r2SCAN run on V4SiC2 in Cmcm finished: volume = 10.9 Å³/atom
r²SCAN+rVV10 run on Chevrel phase CaMo6S8 finished: volume = 18.3 Å³/atom
HSE06+D3 run on La5O2NS4 in P21/m finished: volume = 22.9 Å³/atom
r2SCAN run on Lu5Pb3 in P63/mcm finished: volume = 27.0 Å³/atom
r2SCAN run on MgAlCrS4 in Pnma finished: volume = 19.2 Å³/atom
r2SCAN run on HfFeAl in Amm2 finished: volume = 15.7 Å³/atom
r2SCAN run on LiV3O6 in R3 finished: volume = 9.6 Å³/atom
r2SCAN run on ThCu6Al6 in Immm finished: volume = 14.7 Å³/atom